First-principles data

Formula; Space group; Method; Result; measured
Cs2Sn2Se2S3; R3; r2SCAN+rVV10; "density ρ 3.98 g/cm3; cohesive energy per atom 3.45 eV atom⁻¹"; -
Ti2GaAl; P4/mmm; DFT-r2SCAN; formation enthalpy -0.49 eV atom⁻¹; -
Na3LaI6; R3; DFT-r2SCAN; net spin moment 0.00 μB/atom; -
lithium metathioborate; I-42d; DFT-r2SCAN; net spin moment 0.00 μB/atom; -
Nb3Ni8Al5; Pm-3m; DFT-PBE; B_0 170 GPa; -
CuZn2GaS4; I-42m; r2SCAN+rVV10; "density ρ 4.32 g/cm3; decomposition energy (negative if stable) 3 meV atom⁻¹; cohesive energy per atom 3.69 eV atom⁻¹"; -
RaLu2O4; Cmcm; DFT-r2SCAN; atomic volume 15.5 Å³ per atom; -
cubic potassium antimonide; Fm-3m; DFT-r2SCAN; "density ρ 2.63 g/cm3; decomposition energy (negative if stable) 15 meV atom⁻¹; cohesive energy per atom 1.82 eV atom⁻¹"; density = 2.59 g/cm³ (cubic, BiF3 type, X-ray density)